1. trigonal TiMnTe₄ (P3̄m1, #164): HSEsol largest on-site spin moment 3.947 μB